DFT results

Compound	Case	Functional	Remark	Result
β-Si$_3$N$_4$(0001) with Si-H and NH surface densities of 6.0 and 6.0 nm⁻²	reaction Si-H* + Ru(EtCp)2 → Si-Ru(EtCp)* + EtCpH (Ru(EtCp)2 = bis(ethylcyclopentadienyl)ruthenium), 10 Pa gas pressure, 1.50 nm² cell	transition-state theory on HSE06-D3(BJ)//r2SCAN+rVV10	r2SCAN+rVV10 missed its lab check on sticking probabilities	Arrhenius activation energy at 250 °C, relative to the adsorbed state 2.81 eV; log10 k$_{fwd}$ (k$_{fwd}$ in s⁻¹, adsorbed reactant) at 250 °C -14.5; log10 of the back-reaction rate constant in s⁻¹ at 250 °C 7.4; log10 γ (γ = reaction probability per collision) at 250 °C -23.9
amorphous MoO3 with 4.1 OH per nm² (a model of molybdenum's native oxide), carrying the product of O-H* + Mo(NtBu)2(NMe2)2 → O-Mo(NtBu)2(NMe2)* + HNMe2	reaction Mo(NtBu)2(NMe2)* + H2 → MoH(NtBu)(NHtBu)(NMe2)*, 1.46 nm² cell, gas at 10 Pa	transition-state theory on r2SCAN+rVV10	not checked against measurements; from a constrained structure, not a true saddle; one patch of a glass that a learned potential made; with estimated vibrations	log10(A / s⁻¹) for the reaction from the adsorbed state at 250 °C 12.0; log10 k$_{fwd}$ (k$_{fwd}$ in s⁻¹, adsorbed reactant) at 250 °C 0.5
bare TiN(100) surface	reaction NiCp2 → C10H9Ni* + H* (by C-H scission, with the H going to the surface's N; NiCp2 = bis(cyclopentadienyl)nickel), supercell area of 1.16 nm²	rev-vdW-DF2//r2SCAN+rVV10	r2SCAN+rVV10 missed its lab check on barriers; a higher saddle may lie on the way; a lower path may exist	saddle-point energy relative to the isolated reactants -0.43 eV
disordered RuO$_2$/Ru(0001) with 3.8 OH nm⁻², a stand-in for ruthenium's native oxide	HfCl4 adsorbed on a full inhibitor layer of 3-hexyne (bound by hexyne → C6H10*; 0.6 per nm²), supercell area of 1.57 nm²	rev-vdW-DF2//r2SCAN+rVV10	not checked against measurements; its electronic state is in doubt; one patch of a glass that a learned potential made	non-dissociative adsorption energy (negative if bound) -2.13 eV
bare Ru(0001)	reaction [C6H15O3Si]* + HfCp2Me2 → Me* + [C6H15O3Si]Hf(C5H5)2Me* (HfCp2Me2 = bis(cyclopentadienyl)dimethylhafnium) at a full inhibitor layer of trimethoxy(propyl)silane (bound by Si(nPr)(OMe)3 → SiC6H15O3* + ½ H2; 1.9 per nm²), less one molecule per cell,, 1.57 nm² cell	optB88-vdW//r2SCAN+rVV10	not checked against measurements; from a constrained structure, not a true saddle	saddle-point energy relative to the isolated reactants 0.01 eV; activation barrier relative to the adsorbed state 1.39 eV
a-Al$_2$O$_3$ slab with 7.2 surface OH per nm²	reaction O-H* + InMe3 → O-InMe2* + CH4 (InMe3 = trimethylindium) at a full inhibitor layer of aniline (bound by aniline + OH* → C6H6N* + H2O; 4.5 per nm²), 10 Pa gas pressure, 1.11 nm² cell	transition-state theory on rev-vdW-DF2//r2SCAN+rVV10	not checked against measurements; one patch of a glass that a learned potential made; the slab has a lower form; with estimated vibrations	Arrhenius activation energy at 250 °C, relative to the adsorbed state 1.54 eV; log10 k$_{fwd}$ (k$_{fwd}$ in s⁻¹, adsorbed reactant) at 250 °C -5.7; log10 of the back-reaction rate constant in s⁻¹ at 250 °C 3.9; log10 γ (γ = reaction probability per collision) at 250 °C -19.3
Si(100)-(2×1) with one Si–NH$_2$ and one Si–H per dimer and all Si–NH$_2$ sites along the same edge of the row	reaction Mo(CO)6 → MoC6O6(NH2)* (in which the surface's Si-N bond parts, with what it took from the surface in brackets), 10 Pa gas pressure, 1.18 nm² cell	transition-state theory on ωB97M-V//r2SCAN+rVV10	r2SCAN+rVV10 missed its lab check on sticking probabilities; the product can fall back, so it assumes a further step that takes 1 s; with estimated vibrations	log10 of the net rate per site in s⁻¹ at 150 °C, ignoring competing reactions -15.6; log10 of the net rate per site in s⁻¹ at 250 °C, ignoring competing reactions -15.6; log10 of the net rate per site in s⁻¹ at 350 °C, ignoring competing reactions -15.6; log10 of the net rate per site in s⁻¹ at 450 °C, ignoring competing reactions -15.6
H-terminated 4H-SiC(0001) (one H per surface Si atom)	reaction Si-H* + Hf(OtBu)4 → Si-Hf(OtBu)3* + tBuOH (Hf(OtBu)4 = tetrakis(tert-butoxo)hafnium), 10 Pa gas pressure, 1.56 nm² cell	transition-state theory on optB88-vdW//r2SCAN+rVV10	r2SCAN+rVV10 missed its lab check on sticking probabilities; from a constrained structure, not a true saddle; on the hexagonally stacked one of this polytype's two terraces; with estimated vibrations	Arrhenius activation energy at 250 °C, relative to the adsorbed state 2.16 eV; log10 k$_{fwd}$ (k$_{fwd}$ in s⁻¹, adsorbed reactant) at 250 °C -12.0; log10 γ (γ = reaction probability per collision) at 250 °C -22.5
a-SiO$_2$ slab with 4.1 surface OH per nm²	reaction [C4H12NSi]* + Mo(PhEt)2 → [C4H12NSi]Mo(PhEt)* + PhEt (Mo(PhEt)2 = bis(ethylbenzene)molybdenum) at a full inhibitor layer of bis(dimethylamino)dimethylsilane (bound by SiMe2(NMe2)2 + H* → SiC4H12N* + C2H7N; 2.1 per nm²), 10 Pa gas pressure, 1.45 nm² cell	transition-state theory on rev-vdW-DF2//r2SCAN+rVV10	not checked against measurements; from a constrained structure, not a true saddle; one patch of a glass that a learned potential made; the slab has a lower form; with estimated vibrations	log10 γ (γ = reaction probability per collision) at 250 °C -20.2
rutile SnO$_2$(110) with 4.7 nm⁻² terminal OH and 4.7 nm⁻² bridging OH	bis(cyclopentadienyl)ruthenium adsorbed, 10 Pa gas pressure, 1.29 nm² cell	transition-state theory on optB88-vdW//r2SCAN+rVV10	not checked against measurements; an electron probably moves on adsorption; sensitive to the slab's thickness	log10 θ$_{mol}$,eq (fractional, non-reactive) at 250 °C -5.1
a-HfO$_2$ slab with 6.7 surface OH per nm²	reaction O-H* + Hf(NO3)4 → O-Hf(NO3)3* + HNO3 at a full inhibitor layer of acetic acid (bound by AcOH + OH* → C2H3O2* + H2O; 6.7 per nm²), less one molecule per cell,, 10 Pa gas pressure, 1.19 nm² cell	transition-state theory on HSE06-D3(BJ)//r2SCAN+rVV10	not checked against measurements; a surface atom is drawn up, over an unknown barrier; from a constrained structure, not a true saddle; one patch of a glass that a learned potential made; with estimated vibrations	Arrhenius activation energy at 250 °C, relative to the adsorbed state 1.43 eV; log10 k$_{fwd}$ (k$_{fwd}$ in s⁻¹, adsorbed reactant) at 250 °C -0.6; log10 of the back-reaction rate constant in s⁻¹ at 250 °C 8.5; log10 γ (γ = reaction probability per collision) at 250 °C -7.4
W(110) + (2×1)-O(3-fold hollow) at θ = 1/2	reaction C4H9S* → C4H9* + S* at a full inhibitor layer of butanethiol (bound by BuSH → C4H9S* + ½ H2; 5.3 per nm²), supercell area of 1.70 nm²	transition-state theory on r2SCAN+rVV10	this method missed its lab check on layers' densities and losses; with estimated vibrations	forward log10 A (A in s⁻¹, 250 °C) 13.7; 250 °C rate constant in the forward direction, as log10(k/s⁻¹) 5.4
Ge(100) (2×1) reconstructed surface with every dimer atom capped by one H	reaction AsH3 → AsH2* + H*, supercell area of 1.28 nm²	optB88-vdW//r2SCAN+rVV10	r2SCAN+rVV10 missed its lab check on barriers	activation barrier relative to the adsorbed state 1.87 eV; saddle-point energy relative to the isolated reactants 1.61 eV
clean Cu(110) surface	reaction Ru(EtCp)2 → C14H17Ru* + H* (by C-H scission; Ru(EtCp)2 = bis(ethylcyclopentadienyl)ruthenium), supercell area of 1.08 nm²	optB88-vdW//r2SCAN+rVV10	not checked against measurements	ΔE, separated reactants → adsorbed products -1.00 eV
clean Mo(110) surface	reaction Mo(PhEt)2 → Mo(PhEt)* + PhEt* (Mo(PhEt)2 = bis(ethylbenzene)molybdenum) at a full inhibitor layer of butylphosphonic acid (bound by BuPO3H2 → PC4H10O3* + ½ H2; 5.9 per nm²), less one molecule per cell,, 10 Pa gas pressure, 1.54 nm² cell	transition-state theory on r2SCAN+rVV10	not checked against measurements; a structure isn't fully relaxed; a surface atom is drawn up, over an unknown barrier; from a constrained structure, not a true saddle; its electronic state is in doubt; the inhibitors move aside, over an unknown barrier; the reference layer relaxed to a lower form; with estimated vibrations	log10 k$_{fwd}$ (k$_{fwd}$ in s⁻¹, adsorbed reactant) at 250 °C -69.5
La$_2$O$_3$(0001) (hexagonal, hydroxylated, 10.0 OH/nm²)	reaction [C4H9S]* + MoCl5 → Cl* + [C4H9S]MoCl4 at a full inhibitor layer of butanethiol (bound by BuSH + OH* → C4H9S* + H2O; 5.8 per nm²), supercell area of 1.20 nm²	rev-vdW-DF2//r2SCAN+rVV10	not checked against measurements; a higher saddle may lie on the way; an unconfirmed saddle; the slab has a lower form; the surface has many forms, and lower ones may exist	saddle-point energy relative to the isolated reactants 2.92 eV; activation barrier relative to the adsorbed state 3.39 eV
GaN(0001) with 3/4 ML OH and 1/4 ML H$_2$O on the top-layer Ga atoms	reaction O-H* + RuO4 → O-RuO3(OH)*, supercell area of 1.05 nm²	optB88-vdW//r2SCAN+rVV10	r2SCAN+rVV10 missed its lab check on barriers; a higher saddle may lie on the way; a lower path may exist; other bonds change too; the polar slab has an unscreened field; the slab has a lower form	activation barrier relative to the adsorbed state 1.00 eV; saddle-point energy relative to the isolated reactants 0.55 eV
Si0.5Ge0.5(100), with OH on each dimer's Si and H on its Ge, on alternate sides of the row	reaction HfCl4 → HfCl3* + Cl* (opening one of the surface's Si-Si bonds), 1.22 nm² cell	HSE06-D3(BJ)//r2SCAN+rVV10	not checked against measurements; one random arrangement of the alloy	ΔE, separated reactants → adsorbed products 1.23 eV
bare TaN(100) (cubic, distorted)	reaction Ru(EtCp)(dmpd) → Ru(EtCp)* + dmpd* (Ru(EtCp)(dmpd) = (2,4-dimethylpentadienyl)(ethylcyclopentadienyl)ruthenium), 10 Pa gas pressure, 1.54 nm² cell	transition-state theory on rev-vdW-DF2//r2SCAN+rVV10	this method missed its lab check on sticking probabilities; a higher saddle may lie on the way; a structure isn't fully relaxed; an unconfirmed saddle; crowded by its periodic images; its electronic state is in doubt; the adsorbed molecule has a nearly broken bond; the ideal slab's distortion is peculiar to this cell; with estimated vibrations	log10 of the net rate per site in s⁻¹ at 150 °C, ignoring competing reactions -6.9; log10 of the net rate per site in s⁻¹ at 250 °C, ignoring competing reactions -3.0; log10 of the net rate per site in s⁻¹ at 350 °C, ignoring competing reactions -0.4; log10 of the net rate per site in s⁻¹ at 450 °C, ignoring competing reactions 1.5
amorphous Ta2O5 with 4.7 OH per nm², carrying the product of O-H* + Ru(dmpd)2 → O-Ru(dmpd)* + Hdmpd	reaction Ru(dmpd)* + H2 → RuH(dmpd)* + H* (with that H on an atom that held the fragment), 1.27 nm² cell, gas at 10 Pa	transition-state theory on r2SCAN+rVV10	not checked against measurements; a lower path may exist; an unconfirmed saddle; one patch of a glass that a learned potential made; the adsorbed and transition states count from slightly different forms of the surface; the precursor's own reaction is doubtful; the product can fall back, so it assumes a further step that takes 1 s; the slab has a lower form; with estimated vibrations	log10 of the net rate per site in s⁻¹ at 150 °C, ignoring competing reactions -19.3; log10 of the net rate per site in s⁻¹ at 250 °C, ignoring competing reactions -17.5; log10 of the net rate per site in s⁻¹ at 350 °C, ignoring competing reactions -16.3; log10 of the net rate per site in s⁻¹ at 450 °C, ignoring competing reactions -15.5
a-InGaZnO$_4$ slab with 6.9 surface OH per nm²	bis(ethylbenzene)molybdenum adsorbed, 10 Pa gas pressure, 1.16 nm² cell	transition-state theory on rev-vdW-DF2//r2SCAN+rVV10	not checked against measurements; an electron probably moves on adsorption; one patch of a glass that a learned potential made; the slab has a lower form	log10 θ$_{mol}$,eq (fractional, non-reactive) at 250 °C -3.3
amorphous TiO$_2$ (4.1 OH per nm²) after chemisorption of Mo(PhEt)2 as O-Mo(PhEt)(PhEt·H)* at O-H* sites, with no ligand released	reaction Mo(PhEt)(PhEt·H)* + H2 → Mo(PhEt·H)(H2)* + PhEt (with the co-reactant's H-H bond parted), supercell area of 1.46 nm²	r2SCAN+rVV10	not checked against measurements; one patch of a glass that a learned potential made; the precursor's own reaction is doubtful	reaction energy to the fully separated products, referenced to the separated reactants 0.97 eV